GeS₂ in non-crystalline form, reaction S-S + NH3 → S-NH2 + H-S of one molecule with one S-S bond, at one 2.02 Å bond picked as typical, with the attacked S bonded to 1 S and 1 Ge, and the leaving S to 1 S and 1 Ge at an angle of 105° to the bond, at the transition state | r2SCAN+rVV10 (remark: a learned potential made the glass; the highest of 2 saddles) | atoms-in-molecules (AIM) charge on the S undergoing attack: 0.30 e | Bader effective charge of the departing S atom: -0.21 e | AIM charge on the nitrogen atom from the reactant molecule: -1.13 e | QTAIM charge of the transferred H atom: 0.31 e